At the rev-vdW-DF2 level, H2(ads) → 2 H(ads) on Mo(110) covered with 4.5 N(CH3)2 nm⁻² (A = 1.12 nm²) (remark: this method missed its lab check on clean surfaces' barriers; it may split as it lands; the layer rearranges into a higher form than its reference, and a lower one may exist; no saddle, as the path falls straight to the products) shows an energy of the highest point on the proposed path relative to the adsorbed reactant of 0.04 eV.
At the rev-vdW-DF2 level, the decomposition of adsorbed SiBrCH3 to adsorbed SiCH3 and adsorbed Br on the silicon-terminated (10-11) face of hexagonal MoSi2 (remark: this method missed its lab check; the surface itself rearranges; no saddle, as the path falls straight to the products; the top lies below the separated reactants or products) shows an energy of the highest point on the proposed path relative to the adsorbed reactant of -0.01 eV.
At the RPBE//rev-vdW-DF2 level, the reaction Si2H6* → 2 SiH3* on Si-terminated C54-TiSi2(111) (remark: no saddle, as the path falls straight to the products; the reactant is unbound in this method, so this means little) shows an energy of the highest point on the proposed path relative to the adsorbed reactant of 0.58 eV.
At the RPBE//rev-vdW-DF2 level, the elementary step Al(CH3)Cl2* + * → AlCl2* + CH3* on Ru(0001) (remark: a bond is so stretched that an adsorbate may be little more than its pieces; no saddle, as the path falls straight to the products) shows an energy of the highest point on the proposed path relative to the adsorbed reactant of 0.12 eV.